DFT results

| Crystal | Space group | Case | Method | Remark | Result | expt. |
|---|---|---|---|---|---|---|
| CuAg3S2 | R-3m | - | SCAN+rVV10 | - | electron effective mass m* 0.40 m0 | - |
| CdSrO2 | P3121 | - | LDA | - | volume per atom 17 Å3/atom | - |
| Al3NPAs | P3m1 | P = 16 GPa | r2SCAN | - | volume per atom 15 Å3/atom | - |
| HgNa3F6 | R3 | P = 8 GPa | optPBE-vdW | - | volume per atom 13 Å3/atom | - |
| PdTaTi2 | P4/mmm | - | PBEsol | - | enthalpy of formation -0.3 eV atom⁻¹ | - |
| CrCu5 | Cmmm | - | SOGGA | not the ground state | volume per atom 12 Å3/atom | - |
| Nb3S2 | I4/mmm | - | optB86b-vdW | - | average DOS within approximately ±0.2 eV of the Fermi level 0.483 states/eV per atom | - |
| Cd2Mg2KP3 | R-3m | at the lattice parameters of KMg2Cd2As3 | HISS | - | calculated band-gap energy 1.6 eV | - |
| ordered K2Te0.5Se0.5 | P4/mmm | - | vdW-DF3-opt2 | - | electron effective mass m* 0.30 m0 | - |
| Bi2Te2Se | P21/m | - | r²SCAN+D3(BJ) | - | calculated band-gap energy 0.6 eV | Bi2Te2Se (R-3m): band gap 0.3 eV |
| Al2GaP2N | Imm2 | - | r2SCAN | - | harmonic mean of the directional hole effective masses 0.353 m0 | - |
| ordered SbTeI0.75Cl0.25 | Cm | - | evGW0@r²SCAN | - | calculated lowest direct bandgap 1.164 eV | - |